Simulation summary

## Hf₃P (hafnium phosphide) in Cmcm
DFT (PBEsol) results
Debye characteristic temperature from elastic data: 280.9 K

## ScHf₂Rh₄Zn intermetallic in R-3m, (10-10) slab, film 6.4 angstroms in thickness
DFT (r2SCAN) results
specific surface energy: 2.1 J m⁻²

## Si₆C in R3m, point defect S(C) (site 1 of 2), substitution level 1/8
r²SCAN+SOC results
DOS near EF (about ±0.4 eV): 0.049 states/eV per atom

## IrInO4 in P21/c, (001) surface, 13.1 Å film
DFT (r2SCAN) results
specific surface energy: 1.5 J m⁻²